crystal, theory, shortest adatom–Ir bond length at the global-minimum site [Å], "adsorption height at the most stable site, measured from the clean surface's topmost atom [Å]", Bader charge q in the most favorable site [e], size of the adatom's Hirshfeld spin moment at its lowest-energy binding site [μ_B], "hcp versus fcc hollow energy difference, hcp minus fcc [eV]"
single Ag atom adsorbed on Ir(111) at a biaxial strain of −3%, r2SCAN+rVV10, 2.73, 2.26, 0.27, 0.00, 0.030